compound & symmetry & case & functional & result \\
\hline
In4NP3 & R3m & -2% uniaxial strain along [1-100] & DFT-PBE & a 4.010 angstrom; c 40.05 angstrom; density ρ 4.987 g/cc; average nearest-neighbour interatomic distance 2.418 angstrom; minimum first-shell coordination distance d$_{min}$ of P 2.517 angstrom; distance from P to its farthest first-shell neighbor 2.580 angstrom \\
Fe2SbTe & P-6m2 & -1.6% uniaxial strain along [0001] & DFT-PBEsol & a 3.988 angstrom; c 4.857 angstrom; density ρ 8.961 g/cc; average nearest-neighbour interatomic distance 2.514 angstrom; minimum first-shell coordination distance d$_{min}$ of Sb 2.604 angstrom; distance from Sb to its farthest first-shell neighbor 2.604 angstrom \\
Hg$_{2}$SSe & No. 1 & - & DFT-PBEsol & a 4.253 angstrom; b-axis lattice constant 7.372 angstrom; c 8.145 angstrom; density ρ 7.806 g/cc; average nearest-neighbour interatomic distance 2.580 angstrom \\
ScInN$_{2}$ & No. 123 & under an applied pressure of 3 GPa & DFT-PBE & a 3.236 angstrom; c 4.627 angstrom; density ρ 6.435 g/cc; average nearest-neighbour interatomic distance 2.288 angstrom \\